Simulation summary

Crystal  Space group  System  Theory  Result
MnPTe3  C2/m  -  rev-vdW-DF2  volume 26.2 Å³ per atom
Ge3Si3N8  Imm2  +2.25% uniaxial strain along [100], other dimensions held  PBE0@PBE  calculated smallest direct gap 3.793 eV
Pb₄C₃Ge  #156  -  rev-vdW-DF2  density 8.838 g/cm³; mean distance to the nearest neighbour 2.370 Å; lattice constant a 3.877 Å; lattice constant c 13.53 Å; mean distance from the Pb site to its first shell of neighbours 2.346 Å
Ge₄S₅TeSe₂  #8  -  DFT (PBEsol)  volume 21.0 Å³ per atom
GaAlAsSb  #160  under biaxial strain of +2% in the (101̄0) plane  r²SCAN+D3(BJ)  calculated band gap 0.54 eV
Cu₄Ag₂GaSn  #38  under biaxial strain of +1% in the (010) plane  MACE-MPA-0 (machine-learned potential)  energy relative to the unstrained cell 0.397 meV/atom; mean in-plane stress, positive in tension 0.424 GPa
PbSnCl₆  #146  -  PBE+D3(BJ)  hole mass (harmonic mean over directions) 2.399 m_e; shear modulus (Hill average) 5.09 GPa; Young's modulus (Hill average) 13.44 GPa; elastic constant C11 23.07 GPa; elastic constant C12 13.96 GPa
TiSSe  -  two-dimensional structure, under an in-plane biaxial strain of +2%  GFN1-xTB (tight binding)  energy relative to the unstrained cell 3.923 meV/atom; mean in-plane stress, positive in tension 0.901 N/m